We ran ωB97X-D3(BJ) on gaseous ZrCpCl2 (name: dichloro(cyclopentadienyl)zirconium) and found that its shortest center-to-ligand Zr-C distance is 2.441 Å, its largest Zr–C separation between centre and ligand is 2.491 Å, its zirconium–chlorine distance (centre to ligand) is 2.366 Å, its Cl–Zr–Cl angle is 118 °, its min ∠(Cl–Zr–Cp) is 119 ° and its maximum Cl–Zr–Cp_cent angle is 122 °. We ran PBE0-D3(BJ) on gaseous ZrCpCl3 and found that its minimum Zr–C distance between the central atom and the ligands is 2.486 Å, its d_max(Zr-C), central Zr to ligand C is 2.495 Å, its Zr-Cl bond length (central atom to ligand) is 2.355 Å, its IAO charge on the central Zr is 1.26 e and its Bader atomic charge at the Zr centre is 2.28 e. When gaseous ZrCp2 (name: bis(cyclopentadienyl)zirconium) is calculated with ωB97X-D3(BJ), the shortest center-to-ligand Zr-C distance is 2.434 Å, the largest Zr–C separation between centre and ligand is 2.488 Å and the θ(Cp-Zr-Cp) is 149 °.